DFT results

Compound	System	Method	Remark	Result
wurtzite GaN	N<sub>i</sub>, charge +1, spin 1, about Cs symmetry, nucleus: Ga with 4 N at 1.96 Å, 2.91 Å from the atom with the most spin	HSE	the isotropic part lacks core polarization	principal ⁶⁹Ga hyperfine value (smallest in size) -7.57 MHz; principal ⁶⁹Ga hyperfine value (middle in size) -9.48 MHz; principal ⁶⁹Ga hyperfine value (largest in size) -9.60 MHz
the aqueous cleavage of the In-O bond of In(OH)2(H2O)-OSn(OH)3 (a cluster model of an oxide of In, Ga, Zn or Sn, such as IGZO or ITO) by HF with H3O⁺	3 further explicit waters, etchant at 1 mol/L, its parts already together, a path on which the metal first binds the new group	PBE0-D3(BJ)/SMD//B3LYP-D4	this method missed its lab check; the metal has fewer neighbors than in many solids, so may react far more easily than its film; the metal may hold too few waters; ωB97M-V's barriers on metals are below measured ones; forms with a further bridge, which can be much lower, were left out	Gibbs energy barrier at 25 °C (largest rise from the reactants or any minimum reached first) 46.1 kJ/mol; log10 of the Eyring rate per bond in s⁻¹ (25 °C, 1 mol/L of preassociated etchant) 4.7
V_O defect in amorphous InGaZnO<sub>4</sub> with a low density of 5.24 g/cm³	168-atom sample no. 6, Fermi level at the conduction band minimum, against ½O2	HISS	a learned potential made the glass; not checked against measurements	formation energy at the most stable site (charge 0) 2.64 eV
S substituting for Si at the (110) twin boundary in MnP-type NiSi	one solute atom per 0.68 nm²	RPBE	not checked against measurements; the fracture surfaces are metastable	Rice-Wang change in the work of separation per solute atom (negative if embrittling) (solute left where the cleavage finds it) -1.06 eV
H-atom loss on electron ionization of gaseous GeH<sub>2</sub>(OH) (products: GeH(OH)⁺ + H + 2 e⁻)	-	ωB97M-V//ωB97X-D3(BJ)	not checked against measurements	thermochemical threshold energy at 0 K 10.74 eV
hydroxylated m-HfO<sub>2</sub>(-111) (2.3 terminal OH and 2.3 μ-OH per nm²)	band of the torsion of OH bonded to Hf (mixed with the Hf-O stretch of OH bonded to Hf; one mode per cell) at the reacting site before the step O-H* + SiMe3(NMe2) → O-SiMe3* + HNMe2, 1.3 nm² cell	r2SCAN+rVV10	such values missed their lab check in r2SCAN+rVV10	harmonic wavenumber 534 cm-1
Si dangling-bond defect of the N_2O≡Si type near the interface of Si<sub>4</sub>O<sub>5</sub>N<sub>2</sub> on Si(001)	4.1 Å into the amorphous Si4O5N2 from interface 1, total charge 0, reaction: Si-H + HF → Si-F + H2	r2SCAN+rVV10 + transition-state theory with a kT/h prefactor	one path at one site in one model; an end point may not be fully relaxed; more than one step, with one saddle converged; the products have a lower arrangement; not checked against measurements	log10 of the zero-point-corrected reverse rate per second (at 125 °C) -11.9; log10 of the zero-point-corrected reverse rate per second (at 400 °C) -1.5
layered h-Al<sub>0.75</sub>Sc<sub>0.25</sub>N (constrained flat) with 6.25 cat.% Ca and charge-compensating nitrogen vacancies (2.08% of N sites)	stress-free, one quasi-random Al33Sc12Ca3N47 cell	GGA-PBEsol	not checked against measurements	energy relative to the wurtzite phase 51.7 meV per formula unit